Computed values

Formula & Symmetry & Theory & Result \\
\hline
AlTiSb & I4/mmm, tetragonal & DFT-r2SCAN & 3d-projected local density of states at the Fermi level per eV per titanium atom 0.59; 3p-projected local density of states at the Fermi level per eV per aluminum atom 0.095; 5s-projected local density of states at the Fermi level per eV per antimony atom 0.028; 5p-projected local density of states at the Fermi level per eV per antimony atom 0.14 \\
Cr$_{6}$C$_{2}$N & P$\bar{3}$1m, trigonal & DFT-r2SCAN & 3d-projected local density of states at the Fermi level per eV per chromium atom 0.71; 2p-projected local density of states at the Fermi level per eV per carbon atom 0.14; 2p-projected local density of states at the Fermi level per eV per nitrogen atom 0.076 \\